DFT results

Within r²SCAN+rVV10, one Cs atom on free-standing graphene with a six-atom hole (one ring) whose 6 rim atoms each carry one H (at the transition state for passing through) is found to have a vertical distance from the sheet midplane of 0.00 Å, an electrons lost by Cs according to Bader charge analysis of 0.84 e, a site-projected moment of Cs (Hirshfeld scheme) of 0.00 μ_B, a total magnetisation of 0 μ_B, a closest Cs–H distance of 2.36 Å and a closest Cs–C distance of 3.04 Å.
Within LDA on r²SCAN geometries, the anion-centered coherent twin boundary (CTB) on (111) in PbTe (Fm3̄m, No. 225) (remark: not checked against measurements) is found to have a fault energy per unit area of 77.7 mJ/m².
Within DLPNO-CCSD(T)/CBS//B3LYP-D4 plus ωB97M-V/SMD solvation with no outer waters and a literature proton hydration energy, the formation of the [Zr(OH)₅(H₂O)]⁻ anion by H⁺ release from aqueous [Zr(OH)₄(H₂O)₂] (remark: the same calculation in ωB97M-V/SMD missed its lab check; the method's mean absolute error on like measurements is 4.4 log units) is found to have a negative base-10 logarithm of the acid dissociation constant at 25 °C of 11.1.
gaseous ZrF4(py) (name: tetrafluoro(pyridine)zirconium) was studied in ωB97M-V without VV10//ωB97X-D3(BJ), where its electric dipole moment equals 7.52 D.
Within r²SCAN-D4//ωB97X-D3(BJ), dissociative electron attachment to gas-phase ScCl₃(AsH₃) yielding ScCl₂(AsH₃)⁻ + Cl (remark: not checked against measurements; a ground state's spin is unsure) is found to have a thermochemical threshold at 0 K of 4.29 eV.
An F atom (in a molecule with no bond to the surface; bonded to C; F-C 1.36 Å; one of 2 alike) of intact adsorbed hexafluorobutadiene on a-SiO₂ with OH coverage of 4.1 nm⁻² (coverage 0.69 × 10¹⁴ cm⁻²) was studied in r²SCAN ΔSCF on r²SCAN+rVV10 geometries (remark: its lab check passed, but had no case like this; one small patch, and a learned potential made the glass; the surface is metastable, as it has a lower form), where its F 1s XPS binding energy referred to the vacuum level of the surface before adsorption and calibrated to a single measured peak equals 693.05 eV.
H₃O⁺-assisted Si–O bond cleavage by HF in the low-k organosilicate cluster model Si(CH₃)₂(OH)-OSiH₃ in aqueous solution (3 more waters included explicitly, 1 mol dm⁻³ etchant with its components already associated, proceeds directly with no adduct) was studied in ωB97M-V/SMD//B3LYP-D4 (remark: this method missed its lab check), where its electronic energy change on forming the reactant complex from the isolated reactants equals -43.8 kJ mol⁻¹, its electronic energy of the transition state relative to the separated reactants (Si-F forms, Si-O breaks and 3 H transfers) equals 14.5 kJ/mol and its electronic energy of the product complex relative to the isolated reactants equals -60.0 kJ mol⁻¹.
Within r²SCAN on HSE06 geometries, the Coᵢ defect in 4H-SiC (4H polytype, charge +1, spin 1, about C3v symmetry, nucleus: Si with 4 C at 1.81 to 1.98 Å and 1 Co at 2.12 Å, 2.12 Å from the atom with the most spin, mean of 3 alike) is found to have a spin density integrated over the atom's Voronoi cell of 0.009 electrons.
Within BEEF-vdW on rev-vdW-DF2 geometries, an ordered monolayer of the phosphonic acid C10H6F17O3P (R-PO(OH)2 → RPO3H* + ½ H2, R = 1H,1H,2H,2H-perfluorodecyl) on bare Ta(110) (remark: not checked against measurements; a small difference, which magnifies errors) is found to have a reaction energy per additional molecule as coverage goes from 2.61 to 3.26 nm⁻² (negative if favourable) of -2.8 eV and a reaction energy per additional molecule as coverage goes from 3.26 to 3.72 nm⁻² (negative if favourable) of -3.8 eV.
Within HSE06-D3(BJ)//r²SCAN+rVV10, the reaction SnCl4(g) → SnCl3* + Cl* (dissociative adsorption) at two top atoms that surface each other across a trough (bare Si and bare Si) on otherwise H-saturated Si(110) (1.25 nm² simulation cell) (remark: not checked against measurements) is found to have an E(product) − E(separated reactants) of -3.38 eV.
Cl_O–Fᵢ in monoclinic ZrO₂ (defect charge +2, O site with CN = 3, host d(O–Zr) = 2.05–2.16 Å) was studied in DFT-r2SCAN, where its Zr Bader charge (one atom, 2.8 Å from the defect center) equals 2.67 e, its O Bader charge (one atom, 2.8 Å from the defect center) equals -1.36 e, its O Bader charge (one atom, 3.0 Å from the defect center) equals -1.28 e, its O Bader charge (one atom, 3.2 Å from the defect center) equals -1.33 e, its Zr Bader charge (one atom, 3.5 Å from the defect center) equals 2.65 e and its O Bader charge (one atom, 3.5 Å from the defect center) equals -1.28 e.
wurtzite Al₀.₆₇Sc₀.₃₃N in which Hf replaces 4.17% of the cations and C replaces 4.17% of the anions (fully relaxed, single Al₃₀Sc₁₆Hf₂C₂N₄₆ SQS) was studied in DFT-r2SCAN, where its open-circuit LA velocity along c, v_L^D equals 8.20 km s⁻¹.
a bilayer of WSSe (S-W-Se from the bottom) on WSe2 in AbA CaC stacking (sites lettered from the bottom, anions in capitals, strained to a common lattice) was studied in optB86b-vdW (remark: not checked against measurements), where its potential step (top vacuum minus bottom vacuum) equals 695.5 mV, its frequency of the shearing vibration between rigid layers equals 14.5 1/cm and its rigid-layer breathing mode frequency equals 26.4 1/cm.
Within r²SCAN on r²SCAN+rVV10 geometries, a surface Rh atom (bonded to 9 Rh, and to O of the adsorbate; 0.1 Å above the adsorbate-free surface's top heavy atom; one of 2 alike) beside intact adsorbed acetone on uncovered (111) face of rhodium (coverage 1.01 × 10¹⁴ cm⁻²) is found to have a ground-state partial charge on Rh from Bader analysis of 0.14 e and a net Bader charge of the core-ionized rhodium atom, core-hole charge included of 0.01 e.
Within a collision-limit estimate on CCSD(T)//PBE0-D3(BJ), the gas-phase reaction Ni(CO)3(N2) → Ni(CO)2(N2) + CO (remark: not checked against measurements) is found to have an upper bound on log10(k∞/s⁻¹) at 200 °C of 4.9, an upper bound on log10(k∞/s⁻¹) at 300 °C of 7.2 and an upper bound on log10(k∞/s⁻¹) at 400 °C of 8.7.
Within transition-state theory on r²SCAN+rVV10, the reaction [C4H9S]* + Ru(tmm)(CO)3 → [C4H9S]Ru(tmm)(CO)2* + CO (Ru(tmm)(CO)3 = tricarbonyl(trimethylenemethane)ruthenium) at a full inhibitor layer of butanethiol (bound by BuSH → C4H9S* + ½ H2; 5.4 per nm²), less one molecule per cell, on clean (111) facet of Pt (surface cell area 1.67 nm², p = 10 Pa) (remark: not checked against measurements; from a constrained structure, not a true saddle; the true top may be higher; with estimated vibrations) is found to have a log10 of the frequency factor for reaction of the adsorbed molecule in s⁻¹ at 250 °C of 11.8 and a log k (base 10, k in s⁻¹) for the surface reaction from the adsorbed state at 250 °C of -13.4.
Within RPBE//rev-vdW-DF2, the reaction Mo(N(CH3)2)2* + O* → Mo(CH3NCH2)(N(CH3)2)* + OH* on Mo(321) is found to have an activation energy relative to the separately adsorbed reactants of 1.11 eV.
The Agᵢ defect in monoclinic HfO₂ (charge +3, atom: Hf with 7 O at 2.02 to 2.25 Å and 1 Ag at 2.63 Å, 2.6 Å from the defect) was studied in PBEsol ΔSCF on r²SCAN geometries (remark: such values missed their lab check, which had only other elements; the frozen core may make Hf's shifts 10 to 20% too large), where its ΔBE(Hf 4f) vs. defect-free bulk equals 0.68 eV.
An In atom (bonded to 6 O; 3.36 Å from the defect) at interstitial H (charge -1; as H on metal; nearest metals In at 1.8 Å, In at 2.2 Å, Ga at 2.6 Å, In at 2.8 Å and In at 3.4 Å) in amorphous InGaZnO_x (In/Ga/Zn molar ratio 3/1/1) was studied in DFT-r2SCAN (remark: not checked against measurements; a learned potential made the glass; usually not the lowest form at this charge; includes a lasting rearrangement of the glass; without the cell's charged background, about 0.2 eV higher per unit of positive charge; with the core hole its sign may differ), where its initial-state ΔBE(In 1s) vs. the In mean in the defect-free film equals 0.41 eV and its ΔE_B(In 1s, initial state) with respect to the same site in the defect-free cell equals 0.11 eV.
Within CCSD(T)//ωB97X-D3(BJ), the gas-phase ion-pair formation e⁻ + CHBr → CH⁺ + Br⁻ + e⁻ (remark: not checked against measurements; a ground state's spin is unsure; spin-contaminated) is found to have a thermochemical threshold at 0 K of 10.60 eV.
the surface step SiH₃OC(CH₃)(CHC(CH₃)(O))* → SiH₂OC(CH₃)(CHC(CH₃)(O))* + H* on the Si-terminated CoSi₂(111) surface was studied in harmonic transition-state theory on RPBE//rev-vdW-DF2 (remark: the saddle is mainly another motion than the bond's breaking), where its log₁₀(k_−1/s⁻¹), reverse step, per site with θ = 1 for each reacting adsorbate, T = 300 °C equals 2.0 and its base-10 logarithm of the reactive sticking coefficient at 300 °C equals -13.9.
Within DFT-HSE06, Na on B's site in zinc-blende BP (F-43m) (remark: not converged with the cell's size) is found to have a free-to-bound emission linewidth at 300 K (hole capture in charge state -1) of 0.28 eV.
Within LAK on r²SCAN geometries, an O atom (bonded to 2 Ga and 1 Zn; 2.83 Å from the defect) at interstitial H (charge -1; as a hydroxyl; nearest metals Zn at 2.4 Å, Zn at 2.4 Å, Ga at 2.7 Å, In at 3.0 Å and Zn at 3.4 Å) in a-InGaZnO₄ at a low density of 5.24 g/cm³ (remark: such values missed their lab check; a learned potential made the glass; metals trap two of the electrons, and in HSE06 such forms are almost never as stable as charge +1; includes a lasting rearrangement of the glass) is found to have a ¹⁷O quadrupole coupling C_Q (eQV_zz/h) of 4.76 MHz.
Within rev-vdW-DF2, C2H6 adsorbed on Al/Rh-terminated RhAl(110) (remark: this method missed its lab check) is found to have an adsorption energy (negative values indicate binding) of -0.25 eV and a formation energy (reference species: CH₄(g), H₂(g)) of 0.47 eV.